First-principles data

PBEsol gives the K1 Sb1 Se2 (001) surface [#13] (18.8 Å slab) a conduction band minimum below the vacuum level of 4.0 eV.
PBEsol predicts that the C1 Ge3 (11-20) surface [#156] (7.2 Å slab) has a specific surface energy of 0.5 J/m².
Experiment gives the (110) surface of GaSb (F-43m) an electron affinity of 4.06 eV (single crystal, (110) face, photoelectric threshold minus gap). HSE03 predicts that the zinc-blende GaSb (110) surface (6.6 Å slab) has a conduction band minimum below the vacuum level of 4.3 eV.
PBEsol predicts that a B_Si center (site 1 of 4) in C5 Ge1 Si4 Sn2 [#8] (substituted fraction x = 1/12) has a D(E) averaged from about 0.4 eV below to about 0.4 eV above EF of 0.029 states/eV per atom.